amorphous SiO2 with 4.1 OH per nm², bis(tert-butylimido)bis(dimethylamido)molybdenum adsorbed on a full inhibitor layer of acetic acid (bound by AcOH + OH* → C2H3O2* + H2O; 3.4 per nm²), 1.45 nm² cell
functional: optB88-vdW//r2SCAN+rVV10
remark: not checked against measurements; one patch of a glass that a learned potential made; the slab has a lower form
adsorption energy of the intact molecule, negative when bound: -1.18 eV

amorphous indium gallium zinc oxide with an atomic ratio of In:Ga:Zn = 2:1:1, Zn atom (bonded to 4 O; to 5 O without the defect; 3.06 Å from the defect) at interstitial H (charge +1; as a hydroxyl; nearest metals Zn at 2.3 Å, Ga at 2.4 Å, Zn at 2.9 Å, Zn at 3.0 Å and In at 3.0 Å)
functional: DFT-r2SCAN
remark: not checked against measurements; a learned potential made the glass; the structure isn't a minimum in HSE06; without the cell's charged background, about 0.2 eV higher per unit of positive charge; with the core hole its sign may differ
Zn 1s binding energy shift in the initial-state approximation, relative to the Zn mean in the pristine film: 0.15 eV
change in the atom's initial-state Zn 1s binding energy on introducing the defect: -0.02 eV

aqueous conversion of [Ca(C5H7O2)(H2O)5]⁺ (pentagonal bipyramidal, singlet, ligand bound by 2 carbonyl O) to [Ca(C5H7O2)(H2O)4]⁺ (octahedral, singlet, ligand bound by 2 carbonyl O), balanced by liquid water; ligand, in any protonation state: acetylacetonate
functional: ωB97M-V/SMD//B3LYP-D4 with no outer waters
remark: not checked against measurements
standard free energy change ΔG° at 25 °C: 8.3 kJ mol⁻¹

gas-phase protolysis Ir(acac)(cod) + HI → Ir(cod)I + Hacac, Hacac: acetylacetone (enol), acac: acetylacetonate, cod: 1,5-cyclooctadiene
functional: PW6B95-D3(BJ)//ωB97X-D3(BJ)
remark: the same calculation in ωB97M-V missed its lab check on activation energies; the saddle lies below the separated products
activation enthalpy at 298 K relative to the separated reactants on the singlet surface: 23.6 kJ mol⁻¹

(0001) GaN capped with Al$_{2}$O$_{3}$, O atom (bonded to 3 Al at 1.76 to 1.85 Å; 5.2 Å into the amorphous Al2O3 from the interface at the Ga face (0001) of GaN) in a stack
functional: HSE06 ΔSCF
remark: atoms' shifts narrowly missed their lab check; one small model of the interface; the glass has partly ordered
ΔE$_{B}$(O 1s) referenced to the average line position inside the a-Al$_{2}$O$_{3}$ layer: -0.07 eV

gaseous CoHF2, name: difluorohydridocobalt
functional: CCSD(T)//ωB97X-D3(BJ)
remark: not checked against measurements; spin-contaminated
vertical ionization energy: 11.16 eV
adiabatic ionization potential with rearrangement of the cation: 8.08 eV
EA_v: 2.01 eV
adiabatic electron affinity: 2.86 eV

an isolated pair of neutral Cd and Ir atoms, lowest electronic state found, head-on collision, by centre-of-mass energy
functional: scalar-relativistic PBE0
remark: not checked against measurements
turning-point distance for a collision energy of 300 eV: 0.986 angstrom
turning-point distance for a collision energy of 1000 eV: 0.744 angstrom
turning-point distance for a collision energy of 3000 eV: 0.548 angstrom

non-crystalline Ga-Zn oxide of metal composition Ga:Zn = 1:5, Zn atom (bonded to 4 O; 2.22 Å from the defect) at an O vacancy (charge +2; the missing O was bonded to 1 Ga and 3 Zn; nearest metals Zn at 2.1 Å, Zn at 2.2 Å, Zn at 2.3 Å, Ga at 2.4 Å and Zn at 3.5 Å)
functional: DFT-r2SCAN
remark: not checked against measurements; a learned potential made the glass; includes a lasting rearrangement of the glass; without the cell's charged background, about 0.2 eV higher per unit of positive charge; with the core hole its sign may differ
Zn 1s binding energy shift in the initial-state approximation, relative to the Zn mean in the pristine film: -0.02 eV
change in the atom's initial-state Zn 1s binding energy on introducing the defect: 0.57 eV

reaction Rh(Me-amd)* + O* → Rh(CH3NC(CH3)NCH2)* + OH* on Rh(111), Me-amd: N,N'-dimethylacetamidinate
functional: r2SCAN+rVV10//rev-vdW-DF2
remark: this method puts whole depositions too far uphill; the slab's lower magnetic state isn't used
energy of reaction with all species adsorbed separately: -0.17 eV

amorphous indium gallium zinc oxide with an atomic ratio of In:Ga:Zn = 4:1:1, Ga atom (bonded to 6 O; 2.44 Å from the defect) at interstitial H (charge +1; as a hydroxyl; nearest metals Ga at 2.4 Å, In at 2.6 Å, In at 2.6 Å, In at 2.9 Å and Ga at 3.2 Å)
functional: DFT-r2SCAN
remark: not checked against measurements; a learned potential made the glass; without the cell's charged background, about 0.2 eV higher per unit of positive charge; with the core hole its sign may differ
Ga 1s binding energy shift in the initial-state approximation, relative to the Ga mean in the pristine film: 0.10 eV
change in the atom's initial-state Ga 1s binding energy on introducing the defect: 0.24 eV

La atom dissolved interstitially in amorphous Ta$_{36}$Si$_{14}$N$_{50}$, largest interstitial voids as initial sites, relaxed, arithmetic mean over sites
functional: PBEsol on r2SCAN geometries
remark: not checked against measurements; a learned potential made the glass; the glass settled further at some sites
E$_{sol}$ vs. bulk La: -2.03 eV

cubic Y2O3 (Ia-3), In on Y's site, on the 8a site with 6 O neighbours at a mean 2.28 Å
functional: DD-RSH-CAM
remark: this charge state isn't settled
shortest In–O bond length, q = +2: 2.08 angstrom
magnitude of the In displacement from its lattice site for defect charge +2: 0.35 angstrom
shortest In–O bond length, q = +1: 2.14 angstrom
magnitude of the In displacement from its lattice site for defect charge +1: 0.15 angstrom
shortest In–O bond length, q = 0: 2.22 angstrom
magnitude of the In displacement from its lattice site for defect charge 0: 0.00 angstrom

a Ge dangling bond (backed by three Ge) near the interface of GeO2 on Ge(111), 1.0 Å into the Ge from interface 1
functional: DFT-HSE06
remark: one site in one model; one charge is only metastable; this method failed its lab check on Si and SiC
vertical CTL (+1 → 0) referenced to the Ge VBM: 0.06 eV
E$_{rel}$ (q: +1 → 0, after the vertical transition): 0.28 eV
vertical CTL (0 → +1) referenced to the Ge VBM: -0.51 eV
E$_{rel}$ (q: 0 → +1, after the vertical transition): 0.28 eV
mass-weighted displacement ΔQ between charge states +1 and 0: 4.2 amu^½ Å

Os (P63/mmc), free-standing 1.08 nm thick (0001) film, 5 atomic layers
functional: DFT-r2SCAN
remark: not checked against measurements
per-atom excess energy E$_{exc}$ vs. bulk (0 K): 0.526 eV atom⁻¹
(E − E$_{bulk}$)/A at 0 K (A the nominal surface area): 3.24 J/m^2

a-Al$_{2}$O$_{3}$ slab with 7.2 surface OH per nm², reaction [C5H7O2]* + AlMe2(OiPr) → Me* + [C5H7O2]AlMe(OiPr)* (AlMe2(OiPr) = isopropoxodimethylaluminium) at a full inhibitor layer of acetylacetone (enol) (bound by Hacac + OH* → C5H7O2* + H2O; 3.6 per nm²), 1.11 nm² surface unit cell, gas-phase pressure of 10 Pa
functional: transition-state theory on r2SCAN+rVV10
remark: not checked against measurements; a higher saddle may lie on the way; a product has no bond to the surface, and might desorb; an unconfirmed saddle; one patch of a glass that a learned potential made; the slab has a lower form; with estimated vibrations
log10 of net reaction events per site per second at 150 °C, disregarding competing reactions: -14.6
log10 of net reaction events per site per second at 250 °C, disregarding competing reactions: -11.2
log10 of net reaction events per site per second at 350 °C, disregarding competing reactions: -10.1

the aqueous cleavage of the Si-H bond of SiF3-H by F⁻, 3 further explicit waters, etchant at 1 mol/L, associative path
functional: LC-ωPBE-D3(BJ)/SMD//B3LYP-D4
remark: this method missed its lab check
largest free energy barrier at 25 °C measured from the reactants or any preceding minimum: 71.2 kJ mol⁻¹
base-10 logarithm of the per-bond Eyring rate in s⁻¹ at 25 °C and an etchant concentration of 1 mol L⁻¹: 0.3

oxidation of the SiGe model compound Si(GeH$_{3}$)F$_{2}$–H at the Si–H bond with HO$_{2}$⁻ in aqueous solution, reactants plus 3 explicit H2O, etchant conc. 1 M, multistep oxidative route
functional: ωB97M-V/C-PCM//B3LYP-D4
remark: this method missed its lab check; probably too high, as this functional overestimates saddles with a long O-O bond
largest free energy barrier at 25 °C measured from the reactants or any preceding minimum: 80.9 kJ mol⁻¹
base-10 logarithm of the per-bond Eyring rate in s⁻¹ at 25 °C and an etchant concentration of 1 mol L⁻¹: -1.4

amorphous indium gallium zinc oxide with an atomic ratio of In:Ga:Zn = 3:2:1, O atom (bonded to 2 In and 1 Ga; 3.05 Å from the defect) at an O vacancy (charge 0; the missing O was bonded to 3 In and 1 Ga; nearest metals Ga at 1.4 Å, In at 1.8 Å, In at 2.3 Å, In at 2.9 Å and Ga at 3.7 Å)
functional: DFT-r2SCAN
remark: not checked against measurements; a learned potential made the glass; the structure isn't a minimum in HSE06; with the core hole its sign may differ
O 1s binding energy shift in the initial-state approximation, relative to the O mean in the pristine film: -0.53 eV
change in the atom's initial-state O 1s binding energy on introducing the defect: -0.25 eV

HfF$_{4}$(100) surface, reaction Hf(NMe2)2* + F* + HNMe2(g) → Hf(NMe2)3* + HF(g) at a top Hf atom (originally bonded to 6 F), A = 1.52 nm² per surface cell
functional: ωB97M-V//r2SCAN+rVV10
remark: not checked against measurements; a state may be metastable
ΔE$_{uptake}$ of the ligand: 2.03 eV

dissociation of gaseous Rh(PH$_{3}$) into Rh and PH$_{3}$
functional: r2SCAN-D4//ωB97X-D3(BJ)
remark: not checked against measurements; a ground state's spin is unsure; an atom's spin-orbit lowering may be too small
bond dissociation energy (BDE) at 0 K: 1.90 eV

the gas-phase reaction SbBr3 + H2O → SbBr2(OH) + HBr
functional: CCSD(T)//PBE0-D3(BJ)
remark: not checked against measurements; the saddle lies below the separated products; the barrier from the reactants' complex may be much higher
one-step barrier height in enthalpy at 298 K with respect to the free reactants: 51.0 kJ mol⁻¹

a-InGaZnO$_{4}$ (low density, 5.24 g/cc), O atom (bonded to 2 Ga and 1 Zn at 1.87 to 1.96 Å), no defects, quench #8
functional: HSE06 on r2SCAN geometries
remark: such values missed their lab check; a learned potential made the glass
¹⁷O quadrupole coupling constant (C_Q): 4.59 MHz

short-circuited IrO$_{2}$(100)/Hf$_{0.5}$Zr$_{0.5}$O$_{2}$(001)/IrO$_{2}$(100) capacitor with a polar Pca2_1 film and O-terminated electrodes, 8 cation planes thick, ordered alloy, rutile IrO2 strained to fit the film, abrupt single-domain model, polarization counted from cubic fluorite, polarized from bottom to top, with one O vacancy in the outermost layer at the bottom interface, one per 79 Å², neutral cell
functional: r2SCAN+rVV10
remark: not checked against measurements; the film became distorted at an interface
post-relaxation distance from the vacant lattice site to the closest Zr: 2.62 angstrom
post-relaxation distance from the vacant lattice site to the closest O: 1.79 angstrom
post-relaxation distance from the vacant lattice site to the closest Hf: 2.05 angstrom

perovskite BaZrO3, (001) film at -1% biaxial strain, space group I4/mcm, pseudocubic axes a ≤ b
functional: r2SCAN+rVV10
remark: this method missed its lab check; r2SCAN+rVV10 missed a lab check of how strain shifts anatase's soft mode
soft-mode frequency along the a axis: 125 cm^-1
soft phonon frequency for polarization along b: 125 cm^-1
ω$_{soft}$ (E ∥ c): 126 cm^-1
fractional soft-mode contribution to ε$_{ion}$ along a: 0.41
soft-mode dielectric strength normalised to the sum over all polar phonons (E ∥ b): 0.41
Δε$_{soft}$/ε$_{ion}$ along c: 0.48

CCOH* → CCO* + H* on Ru(0001)
functional: r2SCAN+rVV10//rev-vdW-DF2
remark: not checked against measurements
energy of reaction with all species adsorbed separately: -0.63 eV

the reaction SiI3* → SiI2* + I* on Si-terminated tetragonal MoSi2(112)
functional: harmonic transition-state theory on r2SCAN+rVV10//rev-vdW-DF2
remark: the same calculation in rev-vdW-DF2 missed its lab check on barriers; a pose with a barely broken bond is lower
log10 of the reverse rate constant in s⁻¹ at 300 °C, per site at unit coverages: 4.7

hydrogenated amorphous silicon carbonitride (a-SiCN:H, 39 at.% H, Si$_{36}$N$_{22}$C$_{28}$H$_{54}$ cell), reaction Si-CH3 + NH3 → Si-NH2 + CH4 of one molecule with one Si-CH3 bond, attack on Si bonded to 2 N and 2 C, cleaving one 1.86 Å bond to C that carries 3 H and 1 Si, at 110°, 111° and 112° to that bond, site chosen for low TS energy
functional: rev-vdW-DF2 on r2SCAN+rVV10 geometries
remark: not checked against measurements; the glass is a bond-switching model
ΔE(free molecule + empty glass → pre-reaction complex): -0.34 eV

Σ9 (114)[1-10] symmetric tilt grain boundary in CsCl-type RuAl
functional: DFT-r2SCAN
remark: not checked against measurements
GB energy: 1.645 J/m^2
excess volume per unit area: 0.27 angstrom

gas-phase reaction RhCl(CO)2 + H2 → RhH(CO)2 + HCl
functional: ωB97M-V//PBE0-D3(BJ)
remark: not checked against measurements; the saddle lies below the separated products; a lower saddle may have been missed; oxidative addition wasn't searched
one-step barrier height in enthalpy at 298 K with respect to the free reactants: 25.1 kJ mol⁻¹
G$_{TS}$ − ΣG(separated reactants) at 298 K and 1 bar, one step: 57 kJ mol⁻¹
G$_{TS}$ − ΣG(separated reactants) at 500 K and 1 bar, one step: 80 kJ mol⁻¹
G$_{TS}$ − ΣG(separated reactants) at 700 K and 1 bar, one step: 103 kJ mol⁻¹

an extra Al atom in amorphous ZrO2, charge +3, mean over cells
functional: PBEsol on r2SCAN geometries
remark: not checked against measurements; a learned potential made the glass; a lower path may be missing
barrier for 10 Å migration out of its deepest site: 3.36 eV

conversion of 2 RuH$_{2}$(PF$_{3}$)$_{4}$ and 6 SiH$_{3}$Cl gas molecules into one formula unit of solid Ru$_{2}$Si$_{3}$ plus 8 PF$_{3}$, 3 SiCl$_{2}$ and 11 H$_{2}$ in the gas phase
functional: CCSD(T) with measured sublimation enthalpies and rev-vdW-DF2's formation energy of the solid
enthalpy change of the reaction at 298 K: 5.15 eV

bare Mo(110), ordered monolayer of the phosphonic acid C12H24F3O3P (R-PO(OH)2 → RPO3H* + ½ H2, R = 12,12,12-trifluorododecyl), 3.58 molecules per nm², 1 per cell
functional: optB88-vdW on rev-vdW-DF2 geometries
remark: not checked against measurements; noisy by about 0.05 eV
substrate work function before coating: 4.85 eV